DFT results

detailed balance with unit sticking on RPBE//rev-vdW-DF2 run on CH3I adsorbed on Al-terminated NiAl(100) (remark: the same calculation in rev-vdW-DF2 missed its lab check on binding energies) finished: log10 of the rate constant for desorption in s⁻¹ at 200 °C = 13.1, log10 of the rate constant for desorption in s⁻¹ at 300 °C = 13.3, log10 of the rate constant for desorption in s⁻¹ at 400 °C = 13.4